Simulation summary

At the PBE0 level, LiCoCl3 in Cmc21 (spins ferromagnetic) shows a net magnetic moment μ of 0.60 μB/atom.
According to DFT (PBEsol), MnFeCo2Pd4 in Pmm2 has a net magnetic moment μ of 1.42 μB/atom.
At the HSE06 hybrid DFT level, Ta2Mn2FeAl in Cmcm shows a net magnetic moment μ of 0.92 μB/atom.
According to DFT (PBEsol), SrCoPdO6 in P-31m (uniaxial [0001] strain of +2%) (remark: doubtful: a missing or small moment may come from starting with too little spin, or none) has a net magnetic moment μ of 0.22 μB/atom.